Ag3Pt2 (P2/m), neutral Ag vacancy defect (Vac_Ag) (site 3 of 3), cell size N_atoms = 30 by r2SCAN → density of states within about 0.4 eV of the Fermi energy 0.461 states/eV per atom
Fe4Pt4Pd2MnNi5 (P2/m) by r2SCAN → density of states within about 0.4 eV of the Fermi energy 0.624 states/eV per atom, spin polarization near the Fermi level -57.34 %, highest spin magnetic moment among all atomic sites 3.991 μ_B, alloy formation enthalpy from the C2/m parent compounds Fe2Pt2PdNi3 and Fe2Pt2PdMn3 -7.192 meV atom⁻¹